First-principles data

r2SCAN run on Cu2GeS2Se in Imm2, Sn substituting for Ge, 1 in 5 finished: unit-cell edge length a = 3.853 Å, unit cell dimension b = 11.35 Å, cell parameter along the c axis = 5.397 Å, average bond length at the dopant site (4 nearest neighbors) = 2.506 Å, volume change per atom = 1.686 %
r2SCAN run on MoSiC2 in P-4m2 finished: unit-cell edge length a = 3.131 Å, cell parameter along the c axis = 4.794 Å
r2SCAN run on fluorite-type PtAl₂, gallium substituting for platinum, 1 in 16 finished: unit-cell edge length a = 5.911 Å, average bond length at the dopant site (8 nearest neighbors) = 2.630 Å, volume change per atom = 0.341 %
PBEsol run on RbGd₂CuS₄ in Cmcm, no. 63, bromine substituting for sulfur (next to 2 Cu), 1 in 16 finished: unit-cell edge length a = 3.967 Å, unit cell dimension b = 13.74 Å, cell parameter along the c axis = 13.68 Å, average bond length at the dopant site (2 nearest neighbors) = 2.791 Å, volume change per atom = 1.205 %
r2SCAN run on Ga6N4PAs in P3m1 finished: unit-cell edge length a = 3.427 Å, cell parameter along the c axis = 16.99 Å
r2SCAN run on Zr2HfPdSi4 in Pm finished: unit-cell edge length a = 5.168 Å, unit cell dimension b = 3.724 Å, cell parameter along the c axis = 7.146 Å, ρ_calc = 7.001 g/cm3, mean nearest-neighbour distance = 2.537 Å, average bond length from Hf to its 7 closest atoms = 2.729 Å
r2SCAN run on InN in F4̄3m, no. 216, tellurium substituting for indium, 1 in 16 finished: unit-cell edge length a = 5.027 Å, average bond length at the dopant site (4 nearest neighbors) = 2.213 Å, volume change per atom = 1.638 %
r2SCAN run on VPt₃ in Pm3̄m, no. 221, tantalum substituting for platinum, 1 in 24 finished: unit-cell edge length a = 3.910 Å, average bond length at the dopant site (12 nearest neighbors) = 2.764 Å, volume change per atom = 0.902 %
r2SCAN+rVV10 run on CaMn₂I₆ in P3̄1m, no. 162 finished: unit-cell edge length a = 7.334 Å, cell parameter along the c axis = 6.928 Å
r2SCAN run on RbNaPtF6 in P312 finished: unit-cell edge length a = 5.670 Å, cell parameter along the c axis = 5.910 Å
r2SCAN run on CuAsSe in Pnma, no. 62, silicon substituting for arsenic, 1 in 8 finished: unit-cell edge length a = 11.73 Å, unit cell dimension b = 3.875 Å, cell parameter along the c axis = 5.595 Å, average bond length at the dopant site (4 nearest neighbors) = 2.379 Å, volume change per atom = -1.082 %
r2SCAN run on Rh₂Ni₃ in Immm, no. 71 finished: unit-cell edge length a = 2.607 Å, unit cell dimension b = 3.604 Å, cell parameter along the c axis = 12.87 Å, ρ_calc = 10.49 g/cm3, mean nearest-neighbour distance = 2.537 Å, smallest interatomic separation = 2.526 Å
r2SCAN run on Pb5S2Se2Te in Cm finished: unit-cell edge length a = 14.44 Å, unit cell dimension b = 4.362 Å, cell parameter along the c axis = 10.69 Å
PBEsol run on Mn3Fe4 in R3m (remark: not the ground state) finished: unit-cell edge length a = 2.427 Å, cell parameter along the c axis = 41.72 Å, ρ_calc = 9.089 g/cm3, mean nearest-neighbour distance = 2.423 Å, smallest interatomic separation = 2.415 Å
r2SCAN run on YMn₇O₁₂ in Im3̄, no. 204 (remark: not the ground state) finished: unit-cell edge length a = 7.403 Å
r2SCAN run on MnGa₆ in Cmcm, no. 63 finished: unit-cell edge length a = 7.488 Å, unit cell dimension b = 6.497 Å, cell parameter along the c axis = 8.875 Å
PBEsol run on Co3NiSi4 in P4/mmm, Fe substituting for Co (site 3 of 3), 8.33% Fe finished: unit-cell edge length a = 3.893 Å, cell parameter along the c axis = 5.571 Å, average bond length at the dopant site (8 nearest neighbors) = 2.401 Å, volume change per atom = 0.291 %
r2SCAN run on ordered Sc₀.₅In₀.₁₂₅Al₀.₃₇₅N in R3m, no. 160, magnesium substituting for scandium (site 2 of 4), 8.33% Mg finished: unit-cell edge length a = 3.076 Å, cell parameter along the c axis = 60.49 Å, average bond length at the dopant site (6 nearest neighbors) = 2.240 Å, volume change per atom = -0.349 %
HSE06 run on Rb4SSe in R-3m finished: unit-cell edge length a = 5.604 Å, cell parameter along the c axis = 27.45 Å, ρ_calc = 3.023 g/cm3, mean nearest-neighbour distance = 3.395 Å, smallest interatomic separation = 3.364 Å
PBEsol run on KTlCl₂ in R3m, no. 160, rubidium substituting for potassium, 1 in 7 finished: unit-cell edge length a = 4.354 Å, cell parameter along the c axis = 22.92 Å, average bond length at the dopant site (6 nearest neighbors) = 3.202 Å, volume change per atom = 1.117 %
r2SCAN run on Cr2B in I4/mcm, O substituting for B, 25% O finished: unit-cell edge length a = 4.978 Å, cell parameter along the c axis = 4.478 Å, average bond length at the dopant site (10 nearest neighbors) = 2.160 Å, volume change per atom = 0.193 %
r2SCAN run on Pb2Sn8Se5Te5 in P1 finished: unit-cell edge length a = 4.383 Å, unit cell dimension b = 9.066 Å, cell parameter along the c axis = 15.85 Å
r2SCAN run on Ti5O in C2/c finished: unit-cell edge length a = 9.903 Å, unit cell dimension b = 5.098 Å, cell parameter along the c axis = 7.579 Å
r2SCAN run on Zr₈Ni₁₅PdSb₈ in P3m1, no. 156 finished: unit-cell edge length a = 8.424 Å, cell parameter along the c axis = 8.332 Å